Computed values

## tetragonal PbTiO3 in P4mm, interstitial Mo
r2SCAN results
remark: the spin is unsure; a lower state may be missing
local magnetic moment on the Mo atom in charge state +1, within its PAW sphere: 2.22 Bohr magnetons
local magnetic moment on the Mo atom in charge state 0, within its PAW sphere: 1.64 Bohr magnetons